formula  system  method  remark  log₁₀(D⊥ / cm² s⁻¹) of the defect at 300 °C, perpendicular to [010]  log10 of the mass-transfer surface diffusivity δs·Ds in cm^3/s across [010] at 100 °C, stoichiometric composition  log10 of the mass-transfer surface diffusivity δs·Ds in cm^3/s across [010] at 300 °C, stoichiometric composition  log10 of the mass-transfer surface diffusivity δs·Ds in cm^3/s across [010] at 400 °C, stoichiometric composition
niobium adatom on the silicon-terminated (101̄1) face of C40-phase NbSi₂  top atoms shifted to the lowest form found in the cut's own cell  r2SCAN + transition-state theory with r2SCAN vibrations  this method missed its lab check on pure metals' adatoms; its lowest form is Nb on Si's site plus Si adatom; a lower path may exist; uses lower magnetic states in which it wasn't relaxed; this form of the face wouldn't be stable in equilibrium  -18.5  -49.8  -35.9  -32.0